Computed values

Formula & Space group & System & Theory & Formation energy (E$_{F}$ = E$_{g}$/2) [eV] \\
\hline
MgCd7O8 & P3m1 & Li on Mg's site, in the growth that favours it most & r2SCAN with HSE06 band edges & 1.41 \\